Computed values

Compound, Space group, Functional, Average effective mass of holes [mₑ]
orthorhombic BaBiO2Cl, Cmcm, "r²SCAN+rVV10, averaged at 300 K", 2.76
CaIn2O4, Fd-3m, "r²SCAN+rVV10, averaged at 300 K", 3.26
hexagonal KHg(NO3)Cl2, P6_3/mmc, "r²SCAN+rVV10, averaged at 300 K", 32.61
orthorhombic ZnAlAsS, Pmn2_1, "r²SCAN+rVV10, without spin-orbit coupling, averaged at 300 K, over all directions", 0.41
orthorhombic SrSnO3, Pnma, "r²SCAN, without spin-orbit coupling, averaged at 300 K, over all directions", 2.06
AgI, F-43m, "r²SCAN+rVV10, averaged at 300 K", 0.82
tetragonal SrZnSe2, P-4m2, "r²SCAN+rVV10, without spin-orbit coupling, averaged at 300 K, over all directions", 1.47
wurtzite MgS, P6_3mc, "r²SCAN+rVV10, without spin-orbit coupling, averaged at 300 K, over all directions", 1.26